Simulation summary

Task: estimate the B2GP-PLYP-D3(BJ)//ωB97X-D3(BJ) result for the gas-phase dissociation 1-C4H8 → allyl + CH3 (parent molecule: 1-butene, allyl: allyl radical) (remark: not checked against measurements).
Answer: bond dissociation energy at 0 K 3.09 eV

Q: What does PBE0-D3(BJ)//ωB97X-D3(BJ) give for the gas-phase dissociation RuO(OH)2 → Ru(OH)2 + O (remark: not checked against measurements; a ground state's spin is unsure)?
A: The bond dissociation energy at 0 K is 4.58 eV.

Q: What does B2GP-PLYP-D3(BJ)//ωB97X-D3(BJ) give for the gas-phase dissociation ZrCl4(NHMe2) → ZrCl3(NHMe2) + Cl (remark: not checked against measurements)?
A: The bond dissociation energy at 0 K is 4.79 eV.

Q: What does ωB97M-V//ωB97X-D3(BJ) give for the gas-phase dissociation Hf(NH2)(NMe2) → Hf(NH2) + NMe2 (remark: not checked against measurements)?
A: The bond dissociation energy at 0 K is 3.88 eV.

Task: estimate the ωB97M-V//ωB97X-D3(BJ) result for the gas-phase dissociation AlCl3(NHMe2) → AlCl2(NHMe2) + Cl (remark: not checked against measurements).
Answer: bond dissociation energy at 0 K 5.51 eV

Task: estimate the PBE0-D3(BJ)//ωB97X-D3(BJ) result for the gas-phase dissociation OsO3F → OsO3 + F (remark: not checked against measurements).
Answer: bond dissociation energy at 0 K 2.77 eV

Task: estimate the ωB97M-V//ωB97X-D3(BJ) result for the gas-phase dissociation BMe3(NCMe) → BMe2(NCMe) + CH3 (NCMe: acetonitrile) (remark: not checked against measurements).
Answer: bond dissociation energy at 0 K 2.68 eV

Q: What does PBE0-D3(BJ)//ωB97X-D3(BJ) give for the gas-phase dissociation ZrCl3(Me-amd) → ZrCl2(Me-amd) + Cl (Me-amd: N,N'-dimethylacetamidinato) (remark: not checked against measurements)?
A: The bond dissociation energy at 0 K is 4.70 eV.

Task: estimate the ωB97M-V//ωB97X-D3(BJ) result for the gas-phase dissociation 1-C6H12 → nPr + allyl (parent molecule: 1-hexene, allyl: allyl radical) (remark: not checked against measurements).
Answer: bond dissociation energy at 0 K 3.12 eV

Task: estimate the CCSD(T)//ωB97X-D3(BJ) result for cleavage of the GeF–Br bond in gas-phase GeFBr (remark: not checked against measurements).
Answer: bond dissociation energy at 0 K 3.56 eV

Q: What does PBE0-D3(BJ)//ωB97X-D3(BJ) give for cleavage of the CHI–H bond in gas-phase CH2I (remark: not checked against measurements; a ground state's spin is unsure)?
A: The bond dissociation energy at 0 K is 4.55 eV.

Task: estimate the PBE0-D3(BJ)//ωB97X-D3(BJ) result for cleavage of the NH2–H bond in gas-phase NH3 (remark: not checked against measurements).
Answer: bond dissociation energy at 0 K 4.41 eV

Q: What does PBE0-D3(BJ)//ωB97X-D3(BJ) give for the gas-phase dissociation AlMeCl2 → AlMeCl + Cl (remark: not checked against measurements)?
A: The bond dissociation energy at 0 K is 4.97 eV.

Q: What does CCSD(T)//ωB97X-D3(BJ) give for the gas-phase dissociation SiMe2I → SiMeI + CH3 (remark: not checked against measurements)?
A: The bond dissociation energy at 0 K is 2.37 eV.

Q: What does B2GP-PLYP-D3(BJ)//ωB97X-D3(BJ) give for the gas-phase dissociation Mn(CO)5 → Mn(CO)4 + CO (remark: not checked against measurements; the double hybrid and the other functionals disagree; a ground state's spin is unsure; spin-contaminated)?
A: The bond dissociation energy at 0 K is 2.77 eV.

Task: estimate the CCSD(T)//ωB97X-D3(BJ) result for the reaction Si(NH2)4(g) → Si(NH2)3(g) + NH2(g) (remark: not checked against measurements).
Answer: bond dissociation energy at 0 K 4.89 eV

Task: estimate the CCSD(T)//ωB97X-D3(BJ) result for the gas-phase dissociation CoF(CO)2 → CoF(CO) + CO (remark: not checked against measurements).
Answer: bond dissociation energy at 0 K 0.86 eV

Q: What does r²SCAN-D4//ωB97X-D3(BJ) give for cleavage of the AlCl2(CO)–Cl bond in gas-phase AlCl3(CO) (remark: not checked against measurements)?
A: The bond dissociation energy at 0 K is 4.81 eV.

Q: What does CCSD(T)//ωB97X-D3(BJ) give for cleavage of the MoCl4–O bond in gas-phase MoOCl4 (remark: not checked against measurements; some of this molecule's thresholds have a large triples correction)?
A: The bond dissociation energy at 0 K is 4.83 eV.

Task: estimate the ωB97M-V//ωB97X-D3(BJ) result for cleavage of the HfOCl–Cl bond in gas-phase HfOCl2 (remark: not checked against measurements).
Answer: bond dissociation energy at 0 K 5.04 eV

Task: estimate the CCSD(T)//ωB97X-D3(BJ) result for the gas-phase dissociation ZrCl2I → ZrCl2 + I (remark: not checked against measurements).
Answer: bond dissociation energy at 0 K 3.77 eV

Task: estimate the PBE0-D3(BJ)//ωB97X-D3(BJ) result for the reaction ZrCl(NH2)3(g) → ZrCl(NH2)2(g) + NH2(g) (remark: not checked against measurements).
Answer: bond dissociation energy at 0 K 4.13 eV

Task: estimate the B2GP-PLYP-D3(BJ)//ωB97X-D3(BJ) result for cleavage of the Si(OH)3–F bond in gas-phase SiF(OH)3 (remark: not checked against measurements).
Answer: bond dissociation energy at 0 K 6.98 eV

Q: What does ωB97M-V//ωB97X-D3(BJ) give for the reaction BF2(NH2)(g) → BF2(g) + NH2(g) (remark: not checked against measurements)?
A: The bond dissociation energy at 0 K is 5.90 eV.

Task: estimate the CCSD(T)//ωB97X-D3(BJ) result for the gas-phase dissociation RuMe(CO) → Ru(CO) + CH3 (remark: not checked against measurements; some of this molecule's thresholds have a large triples correction).
Answer: bond dissociation energy at 0 K 2.38 eV

Task: estimate the B2GP-PLYP-D3(BJ)//ωB97X-D3(BJ) result for the gas-phase dissociation InF3(SMe2) → InF2(SMe2) + F (remark: not checked against measurements).
Answer: bond dissociation energy at 0 K 4.68 eV

Task: estimate the r²SCAN-D4//ωB97X-D3(BJ) result for the gas-phase dissociation GeMe3Br → GeMe2Br + CH3 (remark: not checked against measurements).
Answer: bond dissociation energy at 0 K 3.10 eV

Task: estimate the PBE0-D3(BJ)//ωB97X-D3(BJ) result for cleavage of the OH–Br bond in gas-phase HOBr (remark: not checked against measurements).
Answer: bond dissociation energy at 0 K 2.04 eV

Task: estimate the PBE0-D3(BJ)//ωB97X-D3(BJ) result for the loss of one Al atom from Al(OSiH3) to give SiH3O in the gas phase (remark: not checked against measurements).
Answer: bond dissociation energy at 0 K 5.68 eV

Task: estimate the ωB97M-V//ωB97X-D3(BJ) result for the gas-phase dissociation SnCl4(NCMe) → SnCl4 + MeCN (NCMe: acetonitrile) (remark: not checked against measurements).
Answer: bond dissociation energy at 0 K 0.30 eV

Task: estimate the ωB97M-V//ωB97X-D3(BJ) result for the gas-phase dissociation MgCl(OtBu) → MgCl + OtBu (remark: not checked against measurements).
Answer: bond dissociation energy at 0 K 4.15 eV

Task: estimate the CCSD(T)//ωB97X-D3(BJ) result for the gas-phase dissociation c-C3F6O → C3F5O (SMILES FC(F)(F)[C]1OC1(F)F) + F (parent molecule: hexafluoropropylene oxide) (remark: not checked against measurements).
Answer: bond dissociation energy at 0 K 5.05 eV